Calculated properties

K3Cl2I (P-3m1, trigonal), (11-20) surface plane, 9.2 Å film by HSE06 → mean distance to the nearest neighbour 3.138 Å, distance between the film's outermost nuclei 7.750 Å, shortest distance between two atoms 3.058 Å
Sn4AuIr, (101) thin film, about 11 Å thick ({111} on the underlying cubic axes), with Pb for the outermost Sn by PBEsol → mean distance to the nearest neighbour 2.746 Å, height between the outermost atoms 9.785 Å, distance from a replaced site to the nearest atom of the rest of the film 2.844 Å
Ag2NaCl3 (I4/mmm, tetragonal), (100) surface plane, 7.8 Å film by HSE06 → mean distance to the nearest neighbour 2.674 Å, distance between the film's outermost nuclei 6.214 Å, shortest distance between two atoms 2.606 Å
Ta2Pt4Ni3 (C2/m), (001) surface, 7.5 Å film by r²SCAN → mean distance to the nearest neighbour 2.578 Å, distance between the film's outermost nuclei 6.465 Å, shortest distance between two atoms 2.544 Å
PdPtFe3Mn, (110) thin film, about 8 Å thick (on the ordered crystal's own axes), with Ni for the outermost Mn by PBEsol → mean distance to the nearest neighbour 2.508 Å, height between the outermost atoms 6.509 Å, distance from a replaced site to the nearest atom of the rest of the film 2.474 Å
NbTi8 (I4/mmm, tetragonal), (001) surface plane, 4.0 Å film by r²SCAN → mean distance to the nearest neighbour 2.715 Å, distance between the film's outermost nuclei 1.821 Å, shortest distance between two atoms 2.708 Å
Ta2NiF12 (P-1, triclinic), atomically thin sheet, 1 layer by r2SCAN+rVV10 → mean distance to the nearest neighbour 1.906 Å, height between the outermost atoms 7.409 Å, lattice constant a 4.921 Å, lattice constant b 5.342 Å
Ag2Pd6Pt (C2/m, monoclinic), (100) surface plane, 8.3 Å film by r²SCAN → mean distance to the nearest neighbour 2.713 Å, distance between the film's outermost nuclei 7.100 Å, shortest distance between two atoms 2.662 Å
In5PAs3Sb (Imm2), (010) surface, 8.7 Å film by r²SCAN → mean distance to the nearest neighbour 2.623 Å, distance between the film's outermost nuclei 7.519 Å, shortest distance between two atoms 2.528 Å
CdCaBaAs2 (Cmc21, orthorhombic), (100) surface plane, 6.6 Å film by HSE06 → mean distance to the nearest neighbour 2.814 Å, distance between the film's outermost nuclei 5.125 Å, shortest distance between two atoms 2.598 Å
CuTa2O6 (copper(II) tantalate) (P-1, triclinic), (100) surface plane, 3.6 Å film by HSE06 (remark: not the ground state) → mean distance to the nearest neighbour 1.853 Å, distance between the film's outermost nuclei 2.455 Å, shortest distance between two atoms 1.808 Å
Fe5Sb4 (I4/m, tetragonal), (110) surface plane, 13.1 Å film by PBEsol → mean distance to the nearest neighbour 2.486 Å, distance between the film's outermost nuclei 11.37 Å, shortest distance between two atoms 2.371 Å
UAsS (P4/nmm, tetragonal), (100) surface plane, 7.6 Å film by PBEsol → mean distance to the nearest neighbour 2.680 Å, distance between the film's outermost nuclei 5.920 Å, shortest distance between two atoms 2.643 Å
Al2Cr3WC2 (P3m1, trigonal), (11-20) surface plane, 5.7 Å film by PBEsol → mean distance to the nearest neighbour 2.086 Å, distance between the film's outermost nuclei 4.552 Å, shortest distance between two atoms 1.880 Å
TaYN2 (Pnma, orthorhombic), (010) surface plane, 8.0 Å film by r²SCAN → mean distance to the nearest neighbour 2.109 Å, distance between the film's outermost nuclei 6.538 Å, shortest distance between two atoms 1.984 Å
Pd3Ta, (10-10) thin film, about 14 Å thick ({10-10} on the underlying hexagonal axes), with Ni for the outermost Pd by PBEsol → mean distance to the nearest neighbour 2.611 Å, height between the outermost atoms 12.16 Å, distance from a replaced site to the nearest atom of the rest of the film 2.409 Å
GaIr2Ti8 (C2/m, monoclinic), (100) surface plane, 11.3 Å film by r²SCAN → mean distance to the nearest neighbour 2.580 Å, distance between the film's outermost nuclei 10.14 Å, shortest distance between two atoms 2.410 Å
Mg2YPd (Cmcm), (001) surface, 16.5 Å film by r²SCAN → mean distance to the nearest neighbour 2.788 Å, distance between the film's outermost nuclei 15.52 Å, shortest distance between two atoms 2.670 Å
InScN2 (Pmc21), (010) surface, 6.1 Å film by r²SCAN → mean distance to the nearest neighbour 2.053 Å, distance between the film's outermost nuclei 3.954 Å, shortest distance between two atoms 2.036 Å
Zn6Cu2Mn (C2/m, monoclinic), (001) surface plane, 11.3 Å film by r²SCAN (remark: not the ground state) → mean distance to the nearest neighbour 2.593 Å, distance between the film's outermost nuclei 9.538 Å, shortest distance between two atoms 2.521 Å
CoLaN3 (C2/m, monoclinic), (010) surface plane, 8.0 Å film by r²SCAN → mean distance to the nearest neighbour 1.634 Å, distance between the film's outermost nuclei 6.054 Å, shortest distance between two atoms 1.173 Å
AlNiRuNb (I-4m2, tetragonal), (100) surface plane, 6.0 Å film by r²SCAN → mean distance to the nearest neighbour 2.551 Å, distance between the film's outermost nuclei 4.171 Å, shortest distance between two atoms 2.466 Å
Pd3V, (111) thin film, about 11 Å thick, with Ni for the outermost Pd by PBEsol → mean distance to the nearest neighbour 2.498 Å, height between the outermost atoms 8.487 Å, distance from a replaced site to the nearest atom of the rest of the film 2.318 Å
Pb4CdS5 (Immm), (001) surface, 10.3 Å film by HSE06 → mean distance to the nearest neighbour 2.852 Å, distance between the film's outermost nuclei 8.190 Å, shortest distance between two atoms 2.830 Å